| Formula | Symmetry | System | Functional | Ionization energy [eV] |
|---|---|---|---|---|
| CsRbCu2O4 | Amm2 | (010) slab, 5.1 Å film | DFT-PBEsol | 2.96 |